First-principles data

When Rh substituting for Nb in fergusonite YNbO4 (C2/c) (1 in 4) is calculated with DFT-r2SCAN, the cell spin magnetic moment is 2 μ_B and the maximum atom-resolved spin moment is 0.921 μ_B.
When $\mathrm{Be_{Li}}$ (site 2 of 2) in Föppl-structure LiO (1 of 16 replaced) is calculated with r²SCAN+D4, the cell spin magnetic moment is 1 μ_B and the maximum atom-resolved spin moment is 0.406 μ_B.
We ran DFT-PBEsol on F substituting for O (next to 1 Al and 1 Si) in Ca3Al3Si2SbO14 (P321) (1 in 42) and found that its cell spin magnetic moment is 1 μ_B and its maximum atom-resolved spin moment is 0.168 μ_B.
We ran DFT-PBEsol on $\mathrm{Ta_{Hf}}$ in K$_{2}$PbHfSe$_{4}$ (#10) (1 of 4 replaced) and found that its cell spin magnetic moment is 1 μ_B and its maximum atom-resolved spin moment is 0.472 μ_B.